formula; symmetry; case; method; remark; Ir 4f core-level shift with respect to Ir_Hf in the -1 charge state [eV]
monoclinic HfO2; P21/c; interstitial Ir, charge -1, atom: Ir with 4 O at 2.00 to 2.55 Å and 5 Hf at 2.59 to 2.80 Å, part of the defect; HSE06 ΔSCF on r2SCAN geometries; "such values missed their lab check, which had only other elements; the frozen core may make Ir's shifts too large"; -3.16